reaction Hacac* → acac* + H* on Al/Cu-terminated θ-CuAl2(101), Hacac: acetylacetone (enol), acac: acetylacetonate; rev-vdW-DF2; length of the breaking O-H bond in the transition state: 1.21 Å; imaginary frequency of the transition state (magnitude, rigid slab): 1117 1/cm; transition-state net Bader charge of the adsorbate: -0.81 e; ZPE correction to Ea,fwd: -0.16 eV
the reaction CH3CH2OH* → CH3CH2O* + H* on Ru(0001) precovered with 3.1 Me-amd per nm², 1.59 nm² cell, Me-amd: N,N'-dimethylacetamidinate; rev-vdW-DF2; length of the breaking O-H bond in the transition state: 1.38 Å; imaginary frequency of the transition state (magnitude, rigid slab): 1077 1/cm; transition-state net Bader charge of the adsorbate: -0.42 e; ZPE correction to Ea,fwd: -0.20 eV
the reaction CH3CH(CH3)OH* → CH3CH(CH3)O* + H* on Mo(110) precovered with 10.7 F per nm², 1.12 nm² cell; rev-vdW-DF2 (remark: the layer has a lower arrangement that the search missed; the barrier may be too high, as the path starts above the reactants' lowest state); length of the breaking O-H bond in the transition state: 1.24 Å; imaginary frequency of the transition state (magnitude, rigid slab): 1278 1/cm; transition-state net Bader charge of the adsorbate: -0.24 e; ZPE correction to Ea,fwd: -0.19 eV